Calculated properties

compound	symmetry	system	functional	remark	result
W in place of Ga with additional F near the interface of amorphous SiO2 atop amorphous InGaZnO4 in model 2	-	6.8 Å from interface 1 on the amorphous InGaZnO4 side	HSE06	one site in one model; includes a wider rearrangement of the stack; a lower state of another sort isn't counted; not checked against measurements	energy to release F to an interstitial site 7.0 Å into amorphous InGaZnO4, Fermi level at the VBM of amorphous InGaZnO4 0.81 eV
zinc-blende GaAs	F-43m	S on As's site next to a vacancy of Ga, charge -1, spin 1/2, about Cs symmetry, nucleus: As with 4 Ga at 2.45 to 2.47 Å, 4.17 Å from the atom with the most spin, mean of 2 alike	PBEsol on HSE06 geometries	the isotropic part lacks core polarization; in a test radical the isotropic part was over 25% off the all-electron value	⁷⁵As isotropic hyperfine coupling constant a_iso 7.05 MHz; ⁷⁵As anisotropic hyperfine constant b (A∥ = a + 2b) 8.37 MHz
4H-silicon carbide	P63mc, #186	missing carbon atom next to substitutional vanadium on the silicon site, at h-C and h-Si lattice sites, total magnetization 2 μB for q = +1 and 1 μB for q = 0	r2SCAN + one-dimensional multiphonon theory with HSE06 coupling	the spin is unsure; such values missed their lab check badly, and real capture can be far faster	σp (direct multiphonon, 300 K, q = 0) 3.5e-17 cm²
monoclinic hafnium oxide	P21/c, #14	Cu_i-Zr_Hf, charge +1, atom: Cu with 4 O at 1.91 to 2.44 Å, 2 Hf at 2.57 to 2.68 Å and 1 Zr at 2.70 Å, part of the defect	r2SCAN	-	ground-state Bader charge of Cu 0.64 e
Si-N bond-breaking reaction in wet etching of silicon nitride by aqueous F⁻ (cluster model Si(OH)3-NHSiH3)	-	explicit solvation by 4 further H2O, 1 mol dm⁻³ etchant, by an associative mechanism	PBE0-D3(BJ)/SMD//B3LYP-D4	this method missed its lab check; the change with temperature is unreliable; ωB97M-V's Si-N barriers are far below those from measured etch rates	log10 of the Eyring rate constant per bond (s⁻¹) at 80 °C and 1 M etchant 2.9
monoclinic zirconia	-	Au_Zr, total magnetization (μB): 1 for q = -2, 0 for q = -3, metastable minimum for q = -2	HSE06 + one-dimensional multiphonon theory	it has rearranged away from the named sites; one vibration describes it poorly; the host also self-traps holes; other routes probably dominate; depends on where the coupling is taken; such values missed their lab check badly, and real capture can be far faster	σp (direct multiphonon, 300 K, q = -3) 1.2e-17 cm²; σp (direct multiphonon, 150 K, q = -3) 8.7e-18 cm²; σp (direct multiphonon, 450 K, q = -3) 3e-17 cm²; Cp (300 K, direct multiphonon capture, defect charge q = -3 before capture) 7.6e-11 cm³/s; apparent activation energy Eσ for hole capture at charge -3, from the cross-section near 300 K 0.04 eV
amorphous indium-zinc oxide (1:2 In:Zn)	-	Zn atom (bonded to 4 O; 2.85 Å from the defect) at an O vacancy holding one H (charge +1; as H on metal; the missing O was bonded to 2 In and 2 Zn; nearest metals Zn at 1.9 Å, In at 2.0 Å, Zn at 2.3 Å, In at 2.4 Å and Zn at 3.3 Å)	r2SCAN	not checked against measurements; a learned potential made the glass; without the cell's charged background, about 0.2 eV higher per unit of positive charge; with the core hole its sign may differ	initial-state zinc 1s core-electron binding energy minus its mean value in the film without defects 0.15 eV; initial-state chemical shift of the Zn 1s XPS binding energy from the same atom's defect-free value 0.07 eV
reactant complex of the gas-phase oxidative addition TaHCp2 + Si2H6 → TaH(SiH3)2Cp2	-	spin triplet	ωB97X-D3(BJ)	-	internuclear distance R(Si-Si) of the bond that undergoes scission 2.33 Å; MBO(Si–Si), bond broken by the reaction 0.94; Ta···Si separation for the shorter bond made in the reaction 3.96 Å; Mayer BO of the shorter Ta-Si bond created by the reaction 0.05; bond distance d_Ta–Si of the longer bond created by the reaction 4.14 Å; Mayer bond order (MBO) of the longer Ta–Si bond made in the reaction 0.03
reaction Rh(MeCp)(chd)* → Rh(chd)* + (MeCp)* on Rh(111) precovered with 7.6 CO per nm²	-	1.57 nm² cell, chd: 1,3-cyclohexadiene	harmonic transition-state theory on optB88-vdW//rev-vdW-DF2	the same calculation in rev-vdW-DF2 missed its lab check on clean surfaces' barriers; the saddle is mainly another motion than the bond's breaking; may be too fast, as any rise to the separated fragments isn't counted	log10 k_fwd (s⁻¹) at 200 °C 8.3; log10 k_fwd (s⁻¹) at 300 °C 9.0; log10 k_fwd (s⁻¹) at 400 °C 9.5
supported 4-atom Sn cluster on adsorbate-free C54-TiSi2(001)	-	lowest-energy structure found, unreacted with the surface	RPBE	the same calculation in r2SCAN+rVV10 missed its lab check; the thin slab distorts; the surface is metastable, as it has a lower form	per-atom dissociation energy of the supported cluster into isolated adatoms -0.10 eV; cohesive energy per atom of the adsorbed cluster, including its bonding to the surface, vs. free atoms (positive = bound) 3.22 eV; fragmentation energy, N → 2 + 2 atoms, both fragments adsorbed -0.26 eV
amorphous gallium-zinc oxide (1:2 Ga:Zn)	-	Ga atom (bonded to 4 O; 3.79 Å from the defect) at an O vacancy (charge +2; the missing O was bonded to 1 Ga and 2 Zn; nearest metals Zn at 1.7 Å, Ga at 2.6 Å, Zn at 3.1 Å, Zn at 3.2 Å and Ga at 3.3 Å)	HSE06 on r2SCAN geometries	such values missed their lab check; a learned potential made the glass	C_Q(⁷¹Ga) -9.8 MHz
splitting of chemisorbed SiF3I into adsorbed SiF3 and an iodine adatom on Si-terminated Mo5Si3(110)	-	-	r2SCAN+rVV10//rev-vdW-DF2	the same calculation in rev-vdW-DF2 missed its lab check	forward barrier Ea,fwd, referenced to the adsorbed reactant 0.22 eV; Ea,app (from the gas-phase reactant) -0.20 eV
clean Mo(110) surface	-	band of the bend of SiH bonded to three Mo (the higher in wavenumber of 2 such; one mode per cell) at the reacting site after the step SiH4 → SiH3* + H*, computational cell 1.1 nm² in area	rev-vdW-DF2	such values missed their lab check in r2SCAN+rVV10; the product may have lower forms	harmonic vibrational wavenumber ν̃ 618 cm-1
cubic diamond (carbon)	-	Sn_C-O_C, charge +1, spin 1/2, about Cs symmetry, nucleus: C with 4 C at 1.53 to 1.54 Å, 3.7 Å from the atom with the most spin, mean of 2 alike	r2SCAN on HSE06 geometries	in a test radical the isotropic part was over 25% off the all-electron value	A_iso(¹³C) 12.2 MHz; ¹³C anisotropic hyperfine parameter b (A∥ = a + 2b) 1.67 MHz
the reaction Al(CH3CH(CH2)CH3)(Cp)* → Al(CH3CH(CH2)CH3)* + (Cp)* on Al/Cu-terminated η2-CuAl(001) (axes b < c < a)	-	-	RPBE//rev-vdW-DF2	this method puts whole depositions too far uphill	reaction energy at infinite separation of the adsorbed species -0.58 eV
clean Co(0001) surface	-	surface Co atom (bonded to 9 Co, and to 2 C and Ru of the adsorbate; 0.1 Å above the adsorbate-free surface's top heavy atom) beside intact adsorbed tricarbonyl(1,3-cyclohexadiene)ruthenium, θ = 1.19 nm⁻²	r2SCAN on r2SCAN+rVV10 geometries	-	Bader charge on Co in the ground state 0.16 e; Bader charge on core-ionised Co, counting the hole's positive charge 0.06 e; ground-state local spin moment of Co 1.46 μ_B; local spin moment of Co in the presence of the core hole 0.31 μ_B
bare tetragonal SrTiO3(001), TiO2-ended	-	ordered monolayer of the sulfonic acid C8H18O3S (R-SO3H → RSO3* + H*, R = octyl, H* on a surface anion), 3.3 molecules per nm², 1 per cell	optB88-vdW on rev-vdW-DF2 geometries	this kind of calculation missed its lab check; such changes were mostly too negative	ΔΦ (vacuum level shift, no band bending) -1.15 eV
a shorted capacitor of wurtzite Ga0.67Sc0.33N (0001) between N-ended ZrN(111) electrodes	-	8 cation planes thick, ordered alloy with zigzag chains of the rarer cation, rock-salt ZrN strained to fit the film, abrupt single-domain model	r2SCAN+rVV10	not checked against measurements; an electrode reconstructed	zero-field out-of-plane polarisation of the structure at the film centre, referenced to the layered hexagonal structure 108.7 μC/cm2; dielectric displacement at the film centre 103.9 μC/cm2; εzz at the film center (relative to bulk at the same in-plane lattice) -0.3 %
a-Al2O3 on a-InGa3Zn2O8	-	added W atom (bonded to 5 O at 1.75 to 1.96 Å; 2.2 Å into the amorphous InGa3Zn2O8 from the interface) at W on Ga's site with added H (charge +4; 2.5 Å into the amorphous InGa3Zn2O8 from the interface) in a stack	PBEsol ΔSCF on HSE06 geometries	atoms' shifts narrowly missed their lab check; one small model of the interface; includes a wider rearrangement of the stack; an unsure alignment; a lower structure may be missing; a final state kept from drawing electrons into an empty level	W 4f7/2 BE vs. amorphous InGa3Zn2O8 VBM (calibrated to one measured line) 33.78 eV
HZO	Pc, #7	Ga_Hf-Al_Hf, polar orthorhombic phase, Hf and Zr in alternate (001) planes, charge -1, spin 1/2, about C1 symmetry, nucleus: Ga with 4 O at 1.90 to 1.96 Å, part of the defect, 2.76 Å from the atom with the most spin	HSE06	this charge is never the stable one; the isotropic part lacks core polarization	isotropic hf interaction constant a of ⁶⁹Ga -14.5 MHz; ⁶⁹Ga anisotropic hyperfine parameter b (A∥ = a + 2b) 0.47 MHz
second transition state in the aqueous cleavage of the Si-Si bond of SiF3-SiF3 (a cluster model of silicon) by HF2⁻	-	3 further explicit waters, etchant at 1 mol/L, associative path; at this point: Si-F forms and 2 H transfers	ωB97M-V/SMD//B3LYP-D4	-	Wiberg index of the scissile Si–Si bond to the leaving group 0.80; IAO atomic charge at the Si centre 1.66 e; IAO-derived partial atomic charge on the Si being displaced 1.53 e; Wiberg bond index of the forming Si–F bond 0.11
SnS-type SnSiSeTe monolayer with an upper Si–Te sublayer and a lower Sn–Se sublayer	-	relaxed from a polar initial structure	PBEsol	not checked against measurements; another form is lower than the polar one	valence-band maximum (VBM) vs. vacuum above the slab -4.161 eV; conduction band minimum relative to the top vacuum level -3.850 eV
clean Cu(100) surface	-	C atom (bonded to 3 H and C; one of 2 alike) of intact adsorbed acetylacetone (enol), θ = 0.99 nm⁻²	PBEsol ΔSCF on r2SCAN+rVV10 geometries	not checked against measurements	core-level C 1s binding-energy shift (relative to C bonded to 3 H and C in gaseous Hacac, a mean over 2 such atoms, after adding the adsorbate-free surface's work function) -1.74 eV
gallium-doped Hf0.25Zr0.75O2 in the polar Pca2_1 phase, Ga on 6.25% of cation sites with compensating V_O on 1.56% of O sites	-	stress-free, Zr23Hf7Ga2O63 SQS supercell, one configuration	HSE06	not checked against measurements	a 5.261 Å; lattice parameter b 5.040 Å; c 5.073 Å